Simulation summary

Within r2SCAN, tetragonal LaPd2GeSi in I4mm, No. 107 is found to have a nearest neighbours (Ge–Si) of 2.47 Å, a nearest neighbours (Pd–Si) of 2.47 Å and a nearest neighbours (La–Pd) of 3.28 Å.
Within r2SCAN+rVV10, rhombohedral Sb2PoSe2 in R3m, No. 160 is found to have a nearest neighbours (Sb–Se) of 2.83 Å and a nearest neighbours (Sb–Po) of 3.03 Å.
Li2AgNbS4 in Pmn21 was studied in r2SCAN, where its nearest neighbours (Nb–S) equals 2.28 Å, its nearest neighbours (Li–S) equals 2.45 Å and its nearest neighbours (Ag–S) equals 2.54 Å.
tetragonal CrFe in P4/nmm, No. 129 was studied in r2SCAN, where its nearest neighbours (Fe–Fe) equals 2.47 Å and its nearest neighbours (Cr–Cr) equals 2.53 Å.
Within r2SCAN, cubic TaFeCoGa in F-43m, No. 216 is found to have a nearest neighbours (Co–Ga) of 2.57 Å, a nearest neighbours (Fe–Ga) of 2.57 Å and a nearest neighbours (Ta–Fe) of 2.57 Å.
rhombohedral NaY2BiO6 in R3, No. 146 was studied in r2SCAN, where its nearest neighbours (Bi–O) equals 2.10 Å, its nearest neighbours (Y–O) equals 2.20 Å and its nearest neighbours (Na–O) equals 2.31 Å.
Within r2SCAN, monoclinic Cr5Te2Se6 in C2/m, No. 12 is found to have a nearest neighbours (Cr–Se) of 2.52 Å and a nearest neighbours (Cr–Te) of 2.64 Å.
orthorhombic Rh5Ga2As in Pbam, No. 55 was studied in r2SCAN, where its nearest neighbours (Rh–As) equals 2.40 Å and its nearest neighbours (Rh–Ga) equals 2.47 Å.
rhombohedral Fr2LiPd3F12 in R-3m, No. 166 was studied in r2SCAN, where its nearest neighbours (Pd–F) equals 1.92 Å, its nearest neighbours (Li–F) equals 2.02 Å and its nearest neighbours (Fr–F) equals 3.20 Å.
Within r2SCAN, MnNi4Ge in C2/m is found to have a nearest neighbours (Ni–Ge) of 2.49 Å and a nearest neighbours (Mn–Ni) of 2.50 Å.
orthorhombic Sr2Pd2In in Immm, No. 71 was studied in r2SCAN, where its nearest neighbours (Pd–In) equals 2.75 Å and its nearest neighbours (Sr–Pd) equals 3.26 Å.
Within r2SCAN, trigonal Ti3GaCN in P-3m1, No. 164 is found to have a nearest neighbours (Ti–C) of 2.06 Å, a nearest neighbours (Ti–N) of 2.06 Å and a nearest neighbours (Ti–Ga) of 2.79 Å.
NiZnGe in I4/mmm was studied in r2SCAN, where its nearest neighbours (Ni–Ge) equals 2.42 Å and its nearest neighbours (Ni–Zn) equals 2.43 Å.
Cs2Ge3Cl8 in C2/m was studied in r2SCAN+rVV10, where its nearest neighbours (Ge–Cl) equals 2.49 Å and its nearest neighbours (Cs–Cl) equals 3.35 Å.
Within r2SCAN+rVV10, monoclinic Ba3Sn2P4 in C2/c, No. 15 is found to have a nearest neighbours (Sn–P) of 2.45 Å and a nearest neighbours (Ba–P) of 3.16 Å.
CaCu5 in P6/mmm was studied in r2SCAN, where its nearest neighbours (Cu–Cu) equals 2.47 Å and its nearest neighbours (Ca–Cu) equals 2.92 Å.
Within r2SCAN, HfCoNiSn in F-43m is found to have a nearest neighbours (Co–Sn) of 2.70 Å, a nearest neighbours (Hf–Co) of 2.70 Å and a nearest neighbours (Hf–Ni) of 2.70 Å.
tetragonal Cr2Ni9Al in P4/mmm, No. 123 was studied in r2SCAN, where its nearest neighbours (Cr–Ni) equals 2.49 Å, its nearest neighbours (Ni–Al) equals 2.49 Å and its nearest neighbours (Ni–Ni) equals 2.49 Å.
monoclinic Ba3CuSb2O9 in C2/m, No. 12 was studied in r2SCAN, where its nearest neighbours (Sb–O) equals 1.94 Å, its nearest neighbours (Cu–O) equals 1.97 Å and its nearest neighbours (Ba–O) equals 2.82 Å.
Within r2SCAN+U+rVV10, orthorhombic NaFeBr4 in Pnma, No. 62 is found to have a nearest neighbours (Fe–Br) of 2.33 Å and a nearest neighbours (Na–Br) of 2.94 Å.
tetragonal Ca2MgAu in P4/mmm, No. 123 was studied in r2SCAN, where its nearest neighbours (Ca–Au) equals 3.11 Å and its nearest neighbours (Ca–Mg) equals 3.48 Å.
Within r2SCAN, monoclinic Sr8Ag2Au in C2/m, No. 12 is found to have a nearest neighbours (Sr–Au) of 3.06 Å and a nearest neighbours (Sr–Ag) of 3.23 Å.
tetragonal ScTiAg4Al2 in P4/mmm, No. 123 was studied in r2SCAN, where its nearest neighbours (Ag–Al) equals 2.78 Å, its nearest neighbours (Ti–Ag) equals 2.78 Å and its nearest neighbours (Sc–Ag) equals 2.84 Å.
monoclinic Ti2Ta3W2 in C2/m, No. 12 was studied in r2SCAN, where its nearest neighbours (W–W) equals 2.73 Å, its nearest neighbours (Ti–W) equals 2.75 Å and its nearest neighbours (Ta–W) equals 2.76 Å.